Within HISS, a vacancy of B in h-BN [P63/mmc] (net spin 1 μB at charge -2 and 0 μB at charge -3, in a metastable form at charge -3) (remark: an unsure charge correction; such values missed their lab check) is found to have an E_em for electron capture at q = -2 (vertical, if radiative) of 0.33 eV, a vertical optical transition energy for electron ionization at q = -3 of 1.53 eV, a vertical emission energy for recombination of a valence band hole with the defect in charge state -3 of 4.73 eV and a vertical optical transition energy for hole ionization at q = -2 of 5.93 eV.
Within DD-r2SCAN, the point defect Ir_{Ti} in rutile TiO2 (μ_tot(q = +3) = 2 μB, μ_tot(q = +2) = 3 μB) (remark: the spin is unsure; depends on the cell's size; such values missed their lab check) is found to have an E_em for electron capture at q = +3 (vertical, if radiative) of 2.41 eV.